{"compound": "reaction CoCp2* → Co(cyclo[CCHCHCHCH])(Cp)* + H* on Co/Si-terminated CoSi(100) precovered with 5.1 CH3 per nm²", "system": "1.56 nm² cell", "method": "RPBE//rev-vdW-DF2", "remark": "the reactant is unbound in this method, so this means little", "E_a from the adsorbed reactant [eV]": 0.27}
{"compound": "decomposition of SiH4* to SiH3* + H* over silicon-terminated CoSi2(111) with preadsorbed chlorine (9.9 atoms/nm²)", "system": "1.12 nm² cell", "method": "optB88-vdW//rev-vdW-DF2", "remark": "the same calculation in rev-vdW-DF2 missed its lab check on clean surfaces' barriers; the surface itself rearranges; the layer has a lower arrangement that the search missed; the layer rearranges into a higher form than its reference, and a lower one may exist; may include a further rebuilding of the surface", "E_a from the adsorbed reactant [eV]": 1.19}
{"compound": "the reaction Mo(PhEt)2* → Mo(cyclo[C(CHCH3)CHCHCHCHCH])(PhEt)* + H* on Mo(110) precovered with 9.1 CO per nm²", "system": "1.75 nm² cell, PhEt: ethylbenzene", "method": "r2SCAN+rVV10//rev-vdW-DF2", "remark": "the same calculation in rev-vdW-DF2 missed its lab check on clean surfaces' barriers; includes a transfer of charge that depends on the cell, and is probably overstated", "E_a from the adsorbed reactant [eV]": 0.61}
{"compound": "(CH3)3CNH2(ads) → CH3C(CH2)(CH3)NH2(ads) + H(ads) on Ru(0001) with 1.3 nm⁻² of preadsorbed 2,4-dimethylpentadienyl", "system": "1.59 nm² cell, dmpd: 2,4-dimethylpentadienyl", "method": "r2SCAN+rVV10//rev-vdW-DF2", "remark": "the same calculation in rev-vdW-DF2 missed its lab check on clean surfaces' barriers", "E_a from the adsorbed reactant [eV]": 0.61}
{"compound": "the reaction CFO* → CO* + F* on Ir(100)", "method": "optB88-vdW//rev-vdW-DF2", "remark": "the same calculation in rev-vdW-DF2 missed its lab check", "E_a from the adsorbed reactant [eV]": 0.38}
{"compound": "the reaction Si2H6* → SiH3SiH2* + H* on Si-terminated Mo3Si(110) precovered with 3.7 PF3 per nm²", "system": "1.35 nm² cell", "method": "r2SCAN+rVV10//rev-vdW-DF2", "remark": "the same calculation in rev-vdW-DF2 missed its lab check on clean surfaces' barriers; the layer rearranges into a higher form than its reference, and a lower one may exist", "E_a from the adsorbed reactant [eV]": 0.14, "activation energy of the reverse reaction from the separately adsorbed products [eV]": 0.77, "apparent activation barrier, referenced to the gas-phase reactant [eV]": -0.90, "coverage-induced shift of the transition-state energy from its clean-surface value, both relative to the gas phase [eV]": 0.56}
{"compound": "reaction MoH2Cp2* → MoH2(Cp)* + (Cp)* on Si-terminated tetragonal MoSi2(112) precovered with 19.4 Mo per nm²", "system": "1.65 nm² cell", "method": "RPBE//rev-vdW-DF2", "remark": "an adsorbate's ring lies on the surface, and has nearly left its metal; an adsorbed state may be short-lived; the surface itself rearranges; DFT didn't follow the whole path", "E_a from the adsorbed reactant [eV]": 0.67}
{"compound": "reaction SiH3CH3* → CH3* + SiH3* on Si-terminated MnP-type RhSi(011) (axes b < a < c) precovered with 20.2 Rh per nm²", "system": "1.58 nm² cell", "method": "optB88-vdW//rev-vdW-DF2", "remark": "the same calculation in rev-vdW-DF2 missed its lab check on clean surfaces' barriers; it may split as it lands; the path may rise further; only an estimate, as no saddle converged; further bonds break past the saddle", "E_a from the adsorbed reactant [eV]": 0.03}